Calculated properties

Crystal & Functional & r(Sn-Ge), leaving ligand, reactant geometry [Å] & Σ(Wiberg-Mayer bond orders) to the leaving ligand & Relaxed force constant of the bond that breaks [N/m] & net Bader charge on the leaving group in the reactant [e] & Vertical bond dissociation energy, electronic energy only [kJ mol⁻¹] \\
\hline
gas-phase reaction SnMe3(GeH3) → SnMe3 + GeH3 & PBE0-D3(BJ) & 2.602 & 0.93 & 130 & -0.18 & 280 \\